First-principles data

Q: What does r2SCAN+rVV10 give for Mg3P2 in #137?
A: The formation energy is -0.79 eV per atom.
Measurements on Mg3P2 (Ia-3) find a formation enthalpy of -464.6 kJ/mol (298 K, relative to white phosphorus).

Q: What does r2SCAN meta-GGA give for WYN2 in #2?
A: The shear modulus is 146 GPa and the Young's modulus is 365 GPa.

Task: estimate the r2SCAN meta-GGA result for ReHf in #221.
Answer: shear modulus 84 GPa and Young's modulus 223 GPa

Task: estimate the r2SCAN meta-GGA result for the (201) surface of GaCrO3 in C2/c.
Answer: surface energy 1.37 J/m²

Q: What does r2SCAN+U give for YCrTeO6 in P-31c?
A: The bulk modulus is 162 GPa.

Q: What does r2SCAN meta-GGA give for InSc2O in #194 (temperature: 300, grain: 20)?
A: The share of the heat-carrying phonons' scattering that is by four-phonon collisions at 300 K by the Boltzmann equation in r2SCAN is 9.9 % and the free path beyond which half of the heat is carried at 300 K by the Boltzmann equation in r2SCAN is 23.0 nm.

Q: What does r2SCAN+rVV10 give for RhTlTe2 in #164?
A: The volume is 26.9 Å³ per atom.

Q: What does HSE06 hybrid DFT give for CuYBaTe3 in #63?
A: The calculated band gap is 1.22 eV.

Task: estimate the GGA-PBEsol result for TiTaN in P4/nmm.
Answer: volume 12.4 Å³ per atom

Task: estimate the r2SCANh result for Al5As3Se3 in #25.
Answer: volume 24.0 Å³ per atom

Task: estimate the r2SCAN meta-GGA result for Ca2Rh3Ge in R-3m.
Answer: magnetic moment 0.00 μB per atom

Task: estimate the r2SCAN meta-GGA result for ZnCo2Si in #225.
Answer: chroma C* 6, lightness L* 75.4, redness a* -1, yellowness b* 6, least plasma energy over polarisations 3.78 eV and ratio of the second-greatest to the greatest of the three principal plasma energies 1

Q: What does HSE06 hybrid DFT give for ordered BeSn0.5Si0.5Sb2 in #82?
A: The calculated band gap is 0.53 eV.

Q: What does PBEsol, with HSE06's band energies give for BaSr4O5 in C2/m?
A: The acoustic phonons' share of the electrons' resistance, to the nearest 5% is 0.00 %, the momentum relaxation time of electrons is 16 fs, the electron mobility from full matrix elements, along the best axis is 64 cm²/(V s), the size of the Seebeck coefficient with 10¹⁸ electrons per cm³, by that model is 440 μV/K, the electrons' density-of-states mass on HSE06's bands is 0.73 mₑ and the weighted electron mobility, the mobility times the density-of-states mass to the power 3/2 is 33 cm²/(V s).

Task: estimate the r2SCAN meta-GGA result for Y3CBi in Pm-3m.
Answer: shear modulus 55 GPa and Young's modulus 134 GPa

Q: What does r2SCAN meta-GGA give for Y2W2O7 in R3m?
A: The free path beyond which half of the heat is carried at 300 K by the Boltzmann equation in r2SCAN is 9.8 nm and the share of the heat-carrying phonons' scattering that is by four-phonon collisions at 300 K by the Boltzmann equation in r2SCAN is 5.6 %.

Task: estimate the r2SCAN+rVV10 result for Sc3SiTe2 in #12.
Answer: formation energy -1.22 eV per atom

Q: What does r2SCAN meta-GGA give for Al4Mn in #87?
A: The largest atomic moment is 3.14 μB, the magnetisation is 0.00 T, the size of the spin polarisation at Fermi level is 0.00 % and the lead of parallel spins over the best other order is -152 meV per magnetic atom.

Task: estimate the phonons alone in r2SCAN, at 300 K result for Sc5Pd4Si6 in Immm.
Answer: mean free path of electrons at 300 K in r2SCAN 7.5 nm

Task: estimate the r2SCAN meta-GGA result for Ni2Ca5Sb in #140.
Answer: bulk modulus 38 GPa

Q: What does r2SCAN meta-GGA give for Hf2CS MAX phase in #194?
A: The density is 11.21 g/cm³, the energy above competing phases is -45 meV/atom, the cohesive energy is 7.31 eV/atom and the states at Fermi level is 0.14 per eV per atom.

Task: estimate the vdW-DF-cx result for SnGeSe2 in R3m.
Answer: magnetic moment 0.00 μB per atom

Task: estimate the r2SCAN meta-GGA result for Li2Zn3F8 in P4332.
Answer: bulk modulus 50 GPa

Q: What does r2SCAN+rVV10 give for InCuPr in #189?
A: The shear modulus is 33 GPa and the Young's modulus is 87 GPa.